Relaxed structures from a DFT study of Co(EtCp)2 adsorbed on Si-terminated CoSi2(111) precovered with 5.4 Cl per nm²

They can include metastable forms and reference structures, such as a clean host or a free molecule. Learned potentials proposed many of the starting structures, and made any amorphous part.

A slab (C14Cl8Co49H18Si96), relaxed in rev-vdW-DF2 with the first 72 atoms held:
185
Lattice="13.1029 0 0 -6.5515 11.3475 0 0 0 30" pbc="T T F"
Si 4.368 0 6
Si 10.919 0 6
Si 1.092 1.891 6
Si 7.643 1.891 6
Si -2.184 3.783 6
Si 4.368 3.783 6
Si 1.092 5.674 6
Si 7.643 5.674 6
Si -2.184 7.565 6
Si 4.368 7.565 6
Si -5.46 9.456 6
Si 1.092 9.456 6
Co 2.184 0 6.772
Co 8.735 0 6.772
Co -1.092 1.891 6.772
Co 5.46 1.891 6.772
Co 2.184 3.783 6.772
Co 8.735 3.783 6.772
Co -1.092 5.674 6.772
Co 5.459 5.674 6.772
Co -4.368 7.565 6.772
Co 2.184 7.565 6.772
Co -1.092 9.456 6.772
Co 5.459 9.456 6.772
Si 0 0 7.544
Si 6.551 0 7.544
Si 3.276 1.891 7.544
Si 9.827 1.891 7.544
Si 0 3.783 7.544
Si 6.551 3.783 7.544
Si -3.276 5.674 7.544
Si 3.276 5.674 7.544
Si 0 7.565 7.544
Si 6.551 7.565 7.544
Si -3.276 9.456 7.544
Si 3.276 9.456 7.544
Si 2.184 0 9.088
Si 8.735 0 9.088
Si -1.092 1.891 9.088
Si 5.46 1.891 9.088
Si 2.184 3.783 9.088
Si 8.735 3.783 9.088
Si -1.092 5.674 9.088
Si 5.459 5.674 9.088
Si -4.368 7.565 9.088
Si 2.184 7.565 9.088
Si -1.092 9.456 9.088
Si 5.459 9.456 9.088
Co 0 0 9.861
Co 6.551 0 9.861
Co 3.276 1.891 9.861
Co 9.827 1.891 9.861
Co 0 3.783 9.861
Co 6.551 3.783 9.861
Co -3.276 5.674 9.861
Co 3.276 5.674 9.861
Co 0 7.565 9.861
Co 6.551 7.565 9.861
Co -3.276 9.456 9.861
Co 3.276 9.456 9.861
Si 4.368 0 10.633
Si 10.919 0 10.633
Si 1.092 1.891 10.633
Si 7.643 1.891 10.633
Si -2.184 3.783 10.633
Si 4.368 3.783 10.633
Si 1.092 5.674 10.633
Si 7.643 5.674 10.633
Si -2.184 7.565 10.633
Si 4.368 7.565 10.633
Si -5.46 9.456 10.633
Si 1.092 9.456 10.633
Si 0.024 0.001 12.177
Si 3.288 1.865 12.175
Si 9.831 1.879 12.168
Si 0.027 3.788 12.183
Si 6.539 3.783 12.165
Si -3.267 5.693 12.174
Si 3.268 5.696 12.172
Si 0.005 7.565 12.18
Si 6.536 7.592 12.172
Si -3.282 9.46 12.177
Si 3.255 9.451 12.179
Si -0.013 11.327 12.177
Co 7.639 1.891 12.9
Co -2.182 3.786 12.905
Co 4.345 3.782 12.919
Co 7.642 5.681 12.919
Co 4.385 11.33 12.922
Co 1.127 1.889 12.967
Co 1.107 5.687 12.99
Co -2.168 7.589 12.977
Co 4.347 7.589 13.001
Co 1.075 9.445 12.98
Co -5.461 9.473 13.007
Co -2.185 11.322 12.989
Si -1.078 1.894 13.64
Si 5.456 5.68 13.614
Si -4.369 7.566 13.634
Si 5.457 1.887 13.658
Si 2.191 3.794 13.733
Si 8.735 3.787 13.66
Si -1.09 5.676 13.66
Si 2.184 11.345 13.654
Si 2.165 7.578 13.785
Si -1.092 9.45 13.798
Si 5.464 9.465 13.752
Si -4.352 11.339 13.778
Si 10.931 0.033 15.198
Si 7.656 1.932 15.174
Si 4.38 3.788 15.194
Si 10.89 3.754 15.189
Si 7.609 5.637 15.221
Si 1.146 1.918 15.252
Si 1.088 5.688 15.303
Si -2.17 7.58 15.306
Si 4.364 7.633 15.304
Si -5.456 9.464 15.332
Si 1.07 9.487 15.283
Si -2.152 11.33 15.295
Co 8.748 0.045 15.937
Co -1.07 1.896 15.923
Co 5.481 1.912 15.946
Co -1.125 5.629 15.931
Co 5.42 5.673 15.873
Co 8.71 7.518 15.881
Co 8.726 3.775 15.982
Co 2.197 3.764 16.076
Co 2.13 7.583 16.134
Co 5.442 9.47 16.088
Co -4.346 11.325 16.123
Co -1.082 9.446 16.174
Si -0.01 0.069 16.573
Si 3.364 1.91 16.594
Si 9.842 1.904 16.59
Si -0.064 3.763 16.58
Si 6.542 3.791 16.62
Si 9.811 5.646 16.586
Si 3.308 5.7 16.569
Si 3.244 9.561 16.604
Si 6.629 0.122 16.65
Si 6.552 7.489 16.673
Si -3.33 9.334 16.745
Si -0.088 7.438 16.791
Cl 2.622 0.919 18.393
Cl 2.729 4.621 18.387
Cl 2.747 8.428 18.392
Cl -0.577 10.347 18.384
Cl 5.922 10.379 18.401
Cl 6.435 7.082 18.763
Cl -3.59 8.93 18.819
Cl -0.262 7.058 18.894
H 10.48 0.855 19.141
H -0.131 1.857 19.42
C 10.722 1.885 19.389
C -1.059 2.409 19.558
H -3.175 6.043 19.558
H 8.71 2.826 19.722
C 9.793 2.923 19.726
C -1.18 3.764 19.996
C 10.53 4.098 20.098
H -0.356 4.437 20.223
H 8.531 0.235 20.42
H 7.841 4.943 20.42
C -3.135 5.429 20.479
H 1.726 9.908 20.926
C 8.578 5.379 21.109
H -2.418 5.948 21.136
H 4.154 10.437 21.114
Co 11.004 2.481 21.305
H 8.232 6.394 21.343
C 2.038 10.899 21.28
C 3.45 10.839 21.863
H 8.578 4.788 22.039
H 1.303 11.232 22.028
H 12.759 0.504 22.215
C 10.537 0.793 22.383
C 11.927 1.134 22.521
H 3.466 10.117 22.701
C 9.786 1.928 22.846
H 8.703 2.015 22.834
C -1.076 2.453 23.07
C 10.7 2.945 23.271
H -0.154 2.998 23.259
H 10.433 3.931 23.643

A slab (C14Cl8Co49H18Si96), relaxed in rev-vdW-DF2 with the first 72 atoms held:
185
Lattice="13.1029 0 0 -6.5515 11.3475 0 0 0 30" pbc="T T F"
Si 4.368 0 6
Si 10.919 0 6
Si 1.092 1.891 6
Si 7.643 1.891 6
Si -2.184 3.783 6
Si 4.368 3.783 6
Si 1.092 5.674 6
Si 7.643 5.674 6
Si -2.184 7.565 6
Si 4.368 7.565 6
Si -5.46 9.456 6
Si 1.092 9.456 6
Co 2.184 0 6.772
Co 8.735 0 6.772
Co -1.092 1.891 6.772
Co 5.46 1.891 6.772
Co 2.184 3.783 6.772
Co 8.735 3.783 6.772
Co -1.092 5.674 6.772
Co 5.459 5.674 6.772
Co -4.368 7.565 6.772
Co 2.184 7.565 6.772
Co -1.092 9.456 6.772
Co 5.459 9.456 6.772
Si 0 0 7.544
Si 6.551 0 7.544
Si 3.276 1.891 7.544
Si 9.827 1.891 7.544
Si 0 3.783 7.544
Si 6.551 3.783 7.544
Si -3.276 5.674 7.544
Si 3.276 5.674 7.544
Si 0 7.565 7.544
Si 6.551 7.565 7.544
Si -3.276 9.456 7.544
Si 3.276 9.456 7.544
Si 2.184 0 9.088
Si 8.735 0 9.088
Si -1.092 1.891 9.088
Si 5.46 1.891 9.088
Si 2.184 3.783 9.088
Si 8.735 3.783 9.088
Si -1.092 5.674 9.088
Si 5.459 5.674 9.088
Si -4.368 7.565 9.088
Si 2.184 7.565 9.088
Si -1.092 9.456 9.088
Si 5.459 9.456 9.088
Co 0 0 9.861
Co 6.551 0 9.861
Co 3.276 1.891 9.861
Co 9.827 1.891 9.861
Co 0 3.783 9.861
Co 6.551 3.783 9.861
Co -3.276 5.674 9.861
Co 3.276 5.674 9.861
Co 0 7.565 9.861
Co 6.551 7.565 9.861
Co -3.276 9.456 9.861
Co 3.276 9.456 9.861
Si 4.368 0 10.633
Si 10.919 0 10.633
Si 1.092 1.891 10.633
Si 7.643 1.891 10.633
Si -2.184 3.783 10.633
Si 4.368 3.783 10.633
Si 1.092 5.674 10.633
Si 7.643 5.674 10.633
Si -2.184 7.565 10.633
Si 4.368 7.565 10.633
Si -5.46 9.456 10.633
Si 1.092 9.456 10.633
Si 0.01 0.021 12.181
Si 6.539 0.021 12.182
Si 3.242 1.897 12.175
Si 9.826 1.9 12.179
Si -0.006 3.759 12.184
Si 6.549 3.786 12.172
Si 9.837 5.649 12.172
Si 3.279 5.674 12.166
Si 0.009 7.557 12.17
Si 6.581 7.563 12.181
Si -3.28 9.466 12.165
Si 3.286 9.481 12.177
Co 4.349 3.791 12.944
Co 1.105 5.658 12.927
Co -2.181 7.566 12.905
Co 4.383 7.575 12.904
Co 1.089 9.469 12.915
Co 4.338 0.01 12.955
Co 10.934 0.031 12.978
Co 1.081 1.889 13.027
Co 7.65 1.916 12.983
Co 10.914 3.761 12.99
Co 7.667 5.652 12.964
Co -5.446 9.482 12.974
Si 5.442 1.905 13.621
Si -1.084 5.667 13.639
Si -4.35 7.566 13.63
Si 5.472 9.473 13.645
Si 8.736 0.012 13.655
Si 2.177 3.778 13.746
Si 5.469 5.676 13.657
Si 2.193 7.568 13.654
Si -1.098 9.464 13.653
Si 2.174 0.007 13.791
Si -1.094 1.893 13.808
Si 8.742 3.775 13.793
Si 4.383 3.835 15.24
Si 1.134 5.711 15.212
Si -2.16 7.605 15.192
Si 4.378 7.57 15.18
Si 1.085 9.418 15.208
Si 10.919 0.01 15.31
Si 1.078 1.893 15.339
Si 7.668 1.92 15.322
Si 10.907 3.778 15.292
Si 7.661 5.632 15.277
Si -5.441 9.47 15.31
Si -2.209 11.319 15.256
Co 5.455 1.894 15.871
Co -1.069 5.701 15.907
Co 5.475 5.688 15.944
Co -4.354 7.545 15.888
Co 5.445 9.426 15.908
Co -1.09 9.46 15.949
Co 2.153 11.299 15.918
Co 2.205 7.56 15.961
Co 2.187 3.801 16.076
Co 11.976 1.875 16.169
Co 8.75 3.761 16.175
Co -4.377 11.316 16.154
Si 3.34 1.918 16.532
Si -0.016 3.873 16.574
Si -3.192 5.763 16.591
Si 3.346 5.76 16.643
Si -0.003 7.564 16.598
Si 6.563 7.551 16.572
Si 3.271 9.433 16.602
Si -0.024 11.344 16.564
Si 6.47 3.767 16.738
Si -3.24 9.357 16.741
Si 9.749 1.757 16.79
Si 6.489 11.238 16.765
Cl 2.8 0.928 18.363
Cl -0.576 2.826 18.374
Cl 2.613 4.552 18.382
Cl 9.263 4.723 18.369
Cl 6.148 3.546 18.837
H 1.815 7.183 18.842
Cl -3.233 8.956 18.85
Cl 9.5 1.378 18.888
H 0.945 9.73 18.894
Cl 6.322 10.84 18.861
H 4.569 7.823 19.055
H 5.966 0.24 19.458
C 1.182 7.616 19.613
C 0.725 8.973 19.646
H 6.709 6.68 19.684
H 3.801 10.258 20.006
H 4.281 6.397 20.071
C 4.704 7.416 20.073
H 6.673 8.335 20.341
C 6.203 7.343 20.402
C 6.195 0.334 20.531
H 7.265 0.569 20.621
C 0.742 6.972 20.81
H 5.623 1.195 20.902
C -0.013 9.178 20.86
C 3.619 9.658 20.896
H 0.955 5.943 21.09
C 3.965 8.273 21.051
H -1.814 10.211 21.129
Co 1.932 8.562 21.231
C -0.739 10.415 21.288
H 6.368 6.936 21.412
C 0.022 7.937 21.582
C 2.946 10.1 22.081
H 2.537 11.094 22.243
C 3.484 7.867 22.344
H -0.613 10.548 22.377
H -0.42 7.771 22.562
H 3.552 6.859 22.749
C 2.865 8.99 22.982
H 2.385 8.99 23.957

A slab (C14Cl8Co49H18Si96), relaxed in rev-vdW-DF2 with the first 72 atoms held:
185
Lattice="13.1029 0 0 -6.5515 11.3475 0 0 0 30" pbc="T T F"
Si 4.368 0 6
Si 10.919 0 6
Si 1.092 1.891 6
Si 7.643 1.891 6
Si -2.184 3.783 6
Si 4.368 3.783 6
Si 1.092 5.674 6
Si 7.643 5.674 6
Si -2.184 7.565 6
Si 4.368 7.565 6
Si -5.46 9.456 6
Si 1.092 9.456 6
Co 2.184 0 6.772
Co 8.735 0 6.772
Co -1.092 1.891 6.772
Co 5.46 1.891 6.772
Co 2.184 3.783 6.772
Co 8.735 3.783 6.772
Co -1.092 5.674 6.772
Co 5.459 5.674 6.772
Co -4.368 7.565 6.772
Co 2.184 7.565 6.772
Co -1.092 9.456 6.772
Co 5.459 9.456 6.772
Si 0 0 7.544
Si 6.551 0 7.544
Si 3.276 1.891 7.544
Si 9.827 1.891 7.544
Si 0 3.783 7.544
Si 6.551 3.783 7.544
Si -3.276 5.674 7.544
Si 3.276 5.674 7.544
Si 0 7.565 7.544
Si 6.551 7.565 7.544
Si -3.276 9.456 7.544
Si 3.276 9.456 7.544
Si 2.184 0 9.088
Si 8.735 0 9.088
Si -1.092 1.891 9.088
Si 5.46 1.891 9.088
Si 2.184 3.783 9.088
Si 8.735 3.783 9.088
Si -1.092 5.674 9.088
Si 5.459 5.674 9.088
Si -4.368 7.565 9.088
Si 2.184 7.565 9.088
Si -1.092 9.456 9.088
Si 5.459 9.456 9.088
Co 0 0 9.861
Co 6.551 0 9.861
Co 3.276 1.891 9.861
Co 9.827 1.891 9.861
Co 0 3.783 9.861
Co 6.551 3.783 9.861
Co -3.276 5.674 9.861
Co 3.276 5.674 9.861
Co 0 7.565 9.861
Co 6.551 7.565 9.861
Co -3.276 9.456 9.861
Co 3.276 9.456 9.861
Si 4.368 0 10.633
Si 10.919 0 10.633
Si 1.092 1.891 10.633
Si 7.643 1.891 10.633
Si -2.184 3.783 10.633
Si 4.368 3.783 10.633
Si 1.092 5.674 10.633
Si 7.643 5.674 10.633
Si -2.184 7.565 10.633
Si 4.368 7.565 10.633
Si -5.46 9.456 10.633
Si 1.092 9.456 10.633
Si 3.277 1.895 12.164
Si 9.823 1.885 12.167
Si 0.001 3.781 12.165
Si 6.55 3.777 12.167
Si 3.273 5.67 12.168
Si 9.83 5.664 12.177
Si 0.002 7.56 12.165
Si 6.548 7.561 12.176
Si -3.275 9.454 12.175
Si 3.27 9.452 12.166
Si 0.003 11.345 12.166
Si 6.55 11.344 12.178
Co 7.647 5.671 12.944
Co -2.187 7.557 12.94
Co 7.644 9.449 12.934
Co 4.365 0.002 12.95
Co 1.095 1.887 12.953
Co 7.645 1.889 12.989
Co 4.369 3.786 12.987
Co 10.922 3.77 12.959
Co 1.087 5.669 12.986
Co 4.364 7.565 12.961
Co 1.085 9.453 12.984
Co 4.365 11.338 12.958
Si 5.455 1.885 13.629
Si 12.011 1.886 13.643
Si 2.181 3.775 13.635
Si 2.187 7.561 13.636
Si -1.099 9.451 13.64
Si 2.187 11.342 13.639
Si 8.735 3.785 13.655
Si -1.098 5.671 13.653
Si 5.465 5.676 13.652
Si -4.368 7.564 13.682
Si 5.461 9.454 13.67
Si -4.368 11.345 13.665
Si -2.193 7.565 15.248
Si -5.45 9.449 15.233
Si 4.359 0.007 15.275
Si 1.105 1.889 15.279
Si 7.655 1.907 15.342
Si -2.175 3.777 15.287
Si 4.377 3.804 15.341
Si 1.083 5.685 15.339
Si 7.656 5.689 15.255
Si 4.378 7.58 15.291
Si 1.083 9.467 15.337
Si 4.378 11.337 15.286
Co 8.748 0.006 15.889
Co -1.082 1.886 15.909
Co 5.456 1.895 15.873
Co 2.183 3.789 15.882
Co 8.745 3.804 15.924
Co -1.105 5.681 15.922
Co 5.482 5.695 15.919
Co 2.189 7.58 15.884
Co -1.111 9.456 15.903
Co -4.364 7.573 15.996
Co 5.484 9.457 15.959
Co -4.368 11.34 15.953
Si 0.011 0.002 16.583
Si 6.545 0.005 16.64
Si -3.274 5.685 16.599
Si 6.567 7.574 16.623
Si -3.279 9.459 16.592
Si 3.272 1.891 16.654
Si 9.839 1.902 16.664
Si -0.001 3.786 16.658
Si 6.56 3.795 16.658
Si 3.288 5.693 16.653
Si -0.009 7.576 16.659
Si 3.297 9.464 16.673
Cl -0.058 11.32 18.742
Cl 9.855 1.908 18.771
Cl 3.264 1.955 18.774
Cl 6.503 3.734 18.765
Cl -0.019 3.772 18.763
Cl 3.312 5.726 18.755
Cl -0.072 7.603 18.771
Cl 3.305 9.477 18.789
H 8.399 5.779 19.135
H -4.359 11.008 19.341
C -4.762 10.007 19.493
H 6.112 10.346 19.532
C 6.957 9.662 19.594
H -2.909 8.747 19.697
C -3.997 8.81 19.679
C 6.87 8.256 19.844
H -2.384 6.383 19.879
C 8.201 7.716 19.907
H 5.95 7.694 19.997
C 8.549 6.279 20.111
C -3.132 6.006 20.592
H 10.135 4.924 20.688
H 7.803 5.816 20.778
H -2.256 11.019 20.903
Co -5.156 9.199 21.311
H 4.797 1.202 21.626
H -2.935 6.474 21.57
H 2.32 1.101 21.676
C 4.306 0.243 21.841
C 2.895 0.474 22.378
H 6.538 11.278 22.542
H -1.619 11.049 22.565
C -5.866 10.467 22.738
C -4.434 10.572 22.664
H -2.86 8.982 22.892
C -3.91 9.26 22.922
C 6.886 9.115 23.047
H 5.877 8.72 23.133
C 8.099 8.364 23.156
H 2.948 1.053 23.319
H 8.177 7.296 23.343

A slab (C14Cl8Co49H18Si96), relaxed in rev-vdW-DF2 with the first 72 atoms held:
185
Lattice="13.1029 0 0 -6.5515 11.3475 0 0 0 30" pbc="T T F"
Si 4.368 0 6
Si 10.919 0 6
Si 1.092 1.891 6
Si 7.643 1.891 6
Si -2.184 3.783 6
Si 4.368 3.783 6
Si 1.092 5.674 6
Si 7.643 5.674 6
Si -2.184 7.565 6
Si 4.368 7.565 6
Si -5.46 9.456 6
Si 1.092 9.456 6
Co 2.184 0 6.772
Co 8.735 0 6.772
Co -1.092 1.891 6.772
Co 5.46 1.891 6.772
Co 2.184 3.783 6.772
Co 8.735 3.783 6.772
Co -1.092 5.674 6.772
Co 5.459 5.674 6.772
Co -4.368 7.565 6.772
Co 2.184 7.565 6.772
Co -1.092 9.456 6.772
Co 5.459 9.456 6.772
Si 0 0 7.544
Si 6.551 0 7.544
Si 3.276 1.891 7.544
Si 9.827 1.891 7.544
Si 0 3.783 7.544
Si 6.551 3.783 7.544
Si -3.276 5.674 7.544
Si 3.276 5.674 7.544
Si 0 7.565 7.544
Si 6.551 7.565 7.544
Si -3.276 9.456 7.544
Si 3.276 9.456 7.544
Si 2.184 0 9.088
Si 8.735 0 9.088
Si -1.092 1.891 9.088
Si 5.46 1.891 9.088
Si 2.184 3.783 9.088
Si 8.735 3.783 9.088
Si -1.092 5.674 9.088
Si 5.459 5.674 9.088
Si -4.368 7.565 9.088
Si 2.184 7.565 9.088
Si -1.092 9.456 9.088
Si 5.459 9.456 9.088
Co 0 0 9.861
Co 6.551 0 9.861
Co 3.276 1.891 9.861
Co 9.827 1.891 9.861
Co 0 3.783 9.861
Co 6.551 3.783 9.861
Co -3.276 5.674 9.861
Co 3.276 5.674 9.861
Co 0 7.565 9.861
Co 6.551 7.565 9.861
Co -3.276 9.456 9.861
Co 3.276 9.456 9.861
Si 4.368 0 10.633
Si 10.919 0 10.633
Si 1.092 1.891 10.633
Si 7.643 1.891 10.633
Si -2.184 3.783 10.633
Si 4.368 3.783 10.633
Si 1.092 5.674 10.633
Si 7.643 5.674 10.633
Si -2.184 7.565 10.633
Si 4.368 7.565 10.633
Si -5.46 9.456 10.633
Si 1.092 9.456 10.633
Si 6.542 0.024 12.181
Si 3.282 1.878 12.176
Si 9.795 1.897 12.172
Si -0.004 3.764 12.181
Si 6.57 3.787 12.177
Si 3.288 5.652 12.174
Si 9.812 5.674 12.174
Si -0.016 7.567 12.171
Si 6.591 7.57 12.177
Si -3.283 9.476 12.186
Si 3.277 9.452 12.162
Si -6.523 11.331 12.17
Co 10.918 0.001 12.899
Co 10.891 3.782 12.939
Co 1.093 5.672 12.913
Co -2.21 7.566 12.931
Co 4.377 7.556 12.916
Co 1.094 9.46 12.9
Co 4.362 0.018 12.983
Co 1.108 1.864 12.985
Co 7.626 1.908 13.004
Co 4.388 3.749 12.968
Co 7.667 5.673 13.018
Co -5.435 9.464 13.048
Si 12.001 1.879 13.605
Si 2.191 3.778 13.639
Si 5.466 5.669 13.614
Si 5.454 9.453 13.612
Si 8.732 0.004 13.665
Si -1.099 5.67 13.655
Si 2.19 7.564 13.664
Si -1.092 9.462 13.655
Si 2.207 0.008 13.815
Si 5.462 1.891 13.803
Si 8.726 3.779 13.788
Si -4.36 7.569 13.786
Si 10.92 3.754 15.222
Si 1.088 5.716 15.203
Si -2.142 7.531 15.215
Si 4.37 7.613 15.218
Si 1.14 9.422 15.175
Si 4.387 11.332 15.184
Si 1.146 1.874 15.322
Si 7.638 1.879 15.317
Si 4.397 3.756 15.298
Si 7.691 5.665 15.349
Si -2.135 11.345 15.284
Si -5.383 9.475 15.383
Co -1.075 1.89 15.86
Co 2.181 3.844 15.897
Co 5.465 5.714 15.854
Co -1.033 9.421 15.931
Co 5.497 9.493 15.863
Co -1.076 5.652 15.953
Co 2.202 7.576 15.985
Co 2.21 11.327 15.953
Co 8.745 3.769 16.142
Co -4.323 7.579 16.121
Co 2.26 0.053 16.186
Co 5.447 1.883 16.18
Si 3.301 5.699 16.543
Si 9.901 1.794 16.592
Si 0.002 3.786 16.559
Si -3.18 5.648 16.622
Si 0.02 7.548 16.628
Si -3.135 9.433 16.624
Si 3.306 9.469 16.606
Si 0.079 11.233 16.637
Si 13.066 0.043 16.7
Si 6.499 3.888 16.745
Si 6.507 7.598 16.665
Si 3.216 2.063 16.814
Cl 5.969 0.984 18.398
Cl 9.368 2.923 18.385
Cl -3.767 6.704 18.439
Cl -3.773 10.45 18.414
Cl 12.699 0.241 18.791
Cl 6.272 4.3 18.813
H 1.225 5.62 18.802
Cl 6.143 7.852 18.753
Cl 2.93 2.477 18.895
H 3.148 7.491 19.02
H 0.659 9.437 18.955
H -1.241 7.573 19.349
H -0.345 3.88 19.4
H 2.354 11.078 19.398
C 1.71 5.92 19.73
C 2.731 6.916 19.845
C 0.315 9.088 19.927
C -0.689 8.091 20.132
H 3.456 9.897 20.14
H -1.334 5.047 20.306
C 2.85 10.794 20.338
C -0.715 4.141 20.403
H 10.091 0.262 20.595
H -1.366 3.316 20.725
Co 1.088 7.47 20.908
C 1.395 5.43 21.04
C 3.051 7.061 21.23
C 0.828 9.496 21.203
H 1.03 3.402 21.427
C 0.436 4.335 21.387
C -0.8 7.86 21.539
C 1.842 10.566 21.463
H 7.827 0.154 21.632
H 3.771 7.763 21.644
C 2.221 6.157 21.965
H -1.455 7.134 22.016
C 0.138 8.719 22.196
H 0.058 4.5 22.41
H 2.357 10.349 22.414
H 2.196 6.048 23.048
H 0.323 8.764 23.267

A slab (C14Cl8Co49H18Si96), relaxed in rev-vdW-DF2 with the first 72 atoms held:
185
Lattice="13.1029 0 0 -6.5515 11.3475 0 0 0 30" pbc="T T F"
Si 4.368 0 6
Si 10.919 0 6
Si 1.092 1.891 6
Si 7.643 1.891 6
Si -2.184 3.783 6
Si 4.368 3.783 6
Si 1.092 5.674 6
Si 7.643 5.674 6
Si -2.184 7.565 6
Si 4.368 7.565 6
Si -5.46 9.456 6
Si 1.092 9.456 6
Co 2.184 0 6.772
Co 8.735 0 6.772
Co -1.092 1.891 6.772
Co 5.46 1.891 6.772
Co 2.184 3.783 6.772
Co 8.735 3.783 6.772
Co -1.092 5.674 6.772
Co 5.459 5.674 6.772
Co -4.368 7.565 6.772
Co 2.184 7.565 6.772
Co -1.092 9.456 6.772
Co 5.459 9.456 6.772
Si 0 0 7.544
Si 6.551 0 7.544
Si 3.276 1.891 7.544
Si 9.827 1.891 7.544
Si 0 3.783 7.544
Si 6.551 3.783 7.544
Si -3.276 5.674 7.544
Si 3.276 5.674 7.544
Si 0 7.565 7.544
Si 6.551 7.565 7.544
Si -3.276 9.456 7.544
Si 3.276 9.456 7.544
Si 2.184 0 9.088
Si 8.735 0 9.088
Si -1.092 1.891 9.088
Si 5.46 1.891 9.088
Si 2.184 3.783 9.088
Si 8.735 3.783 9.088
Si -1.092 5.674 9.088
Si 5.459 5.674 9.088
Si -4.368 7.565 9.088
Si 2.184 7.565 9.088
Si -1.092 9.456 9.088
Si 5.459 9.456 9.088
Co 0 0 9.861
Co 6.551 0 9.861
Co 3.276 1.891 9.861
Co 9.827 1.891 9.861
Co 0 3.783 9.861
Co 6.551 3.783 9.861
Co -3.276 5.674 9.861
Co 3.276 5.674 9.861
Co 0 7.565 9.861
Co 6.551 7.565 9.861
Co -3.276 9.456 9.861
Co 3.276 9.456 9.861
Si 4.368 0 10.633
Si 10.919 0 10.633
Si 1.092 1.891 10.633
Si 7.643 1.891 10.633
Si -2.184 3.783 10.633
Si 4.368 3.783 10.633
Si 1.092 5.674 10.633
Si 7.643 5.674 10.633
Si -2.184 7.565 10.633
Si 4.368 7.565 10.633
Si -5.46 9.456 10.633
Si 1.092 9.456 10.633
Si 6.551 0.001 12.175
Si 13.099 0 12.165
Si 3.27 1.89 12.165
Si 9.829 1.895 12.165
Si -0.002 3.778 12.168
Si 6.549 3.784 12.167
Si 3.275 5.667 12.165
Si 9.822 5.669 12.167
Si 0 7.56 12.176
Si 6.548 7.559 12.167
Si -3.286 9.454 12.176
Si 3.274 9.454 12.179
Co -2.188 7.566 12.942
Co 1.088 9.454 12.935
Co -2.189 11.342 12.938
Co 10.912 0.001 12.954
Co 1.089 1.885 12.985
Co 7.648 1.892 12.953
Co -2.181 3.786 12.988
Co 4.368 3.775 12.981
Co 1.095 5.671 12.96
Co 7.641 5.675 12.99
Co 4.359 7.559 12.958
Co 7.63 9.453 12.959
Si 5.46 1.883 13.64
Si 12.005 1.885 13.637
Si 2.18 3.782 13.633
Si 8.733 3.778 13.637
Si -1.092 5.681 13.648
Si 5.452 5.673 13.636
Si 5.454 9.454 13.643
Si -4.367 11.341 13.649
Si 8.732 0 13.671
Si -4.366 7.567 13.654
Si 2.181 7.564 13.675
Si -1.093 9.456 13.673
Si 1.086 9.459 15.233
Si -2.181 11.342 15.246
Si 10.904 0.011 15.281
Si 1.098 1.884 15.337
Si 7.66 1.896 15.277
Si -2.172 3.801 15.342
Si 4.379 3.779 15.333
Si 1.104 5.683 15.287
Si 7.648 5.693 15.344
Si -2.184 7.579 15.253
Si 4.35 7.571 15.286
Si 7.625 9.462 15.288
Co 5.472 1.877 15.904
Co 12.008 1.893 15.885
Co 2.191 3.783 15.881
Co 8.744 3.794 15.885
Co -1.082 5.702 15.912
Co 5.454 5.687 15.884
Co -4.364 7.587 15.922
Co 5.441 9.465 15.909
Co -4.359 11.338 15.916
Co 2.175 7.581 15.972
Co -1.088 9.461 15.979
Co 2.175 11.345 15.964
Si 6.557 0 16.577
Si 6.557 3.783 16.644
Si 0.004 7.579 16.604
Si -3.268 9.463 16.591
Si 3.262 9.467 16.602
Si 13.101 0.001 16.654
Si 3.291 1.883 16.652
Si 9.823 1.894 16.667
Si 0.009 3.799 16.65
Si -3.263 5.7 16.664
Si 3.269 5.684 16.669
Si 6.544 7.583 16.66
Cl 6.571 3.744 18.745
Cl 3.338 1.759 18.77
Cl 9.826 1.938 18.784
Cl 0.011 3.835 18.753
Cl 3.28 5.588 18.779
Cl -3.218 5.794 18.778
Cl 6.505 7.596 18.767
Cl -6.544 11.337 18.757
H -1.272 10.997 19.303
H -1.802 8.336 19.447
H 3.354 8.477 19.355
C -0.541 10.207 19.477
C -0.827 8.806 19.565
C 0.856 10.387 19.74
H 1.377 11.343 19.77
C 0.394 8.129 19.881
H 0.506 7.056 20.036
C 1.447 9.101 19.993
H 3.712 10.823 20.173
C 2.881 8.807 20.299
H 6.021 1.552 20.881
C 3.674 9.977 20.875
H 2.933 7.925 20.959
H 4.711 9.67 21.065
Co -0.083 9.504 21.322
H 3.864 0.333 21.527
H 4.788 2.635 21.532
C 5.448 1.795 21.787
H 3.239 10.335 21.821
C 4.629 0.601 22.275
H -2.624 9.07 22.399
H 6.155 2.143 22.555
C -1.119 10.727 22.611
C -1.612 9.378 22.655
H 7.508 0.168 22.969
C -0.541 8.507 23.035
C 0.274 10.67 22.958
H -0.597 7.424 23.118
H 4.067 0.887 23.183
C 0.629 9.308 23.22
H 1.622 8.943 23.471
